Simulation summary

splitting of RhCl(CO)₂* into Rh(CO)₂* and Cl* on Si-terminated RhSi(011) in the MnP structure type, indexed with b < a < c, precovered by 12.6 Si per square nanometre, surface cell area 1.58 nm² / rev-vdW-DF2 (remark: the saddle has no imaginary mode on a rigid slab; the search may have missed a lower arrangement of the layer; the saddle is mainly another motion than the bond's breaking) / Rh-Cl distance in the transition state (breaking bond): 2.53 Å / net Bader charge on the adsorbate in the transition state: -0.82 e / zero-point correction to the forward barrier: 0.00 eV